At the r²SCAN, against HSE06's band edges level, interstitial H in NiAs-type MgTe (P63/mmc) shows a defect's donor level, below the conduction-band bottom of 0.26 eV, a defect's acceptor level, above the valence-band top of 1.42 eV, a defect's deepest level, from the nearer band edge of 0.26 eV and a formation energy of interstitial H⁺ at the valence-band top, from H2 gas of 1.15 eV.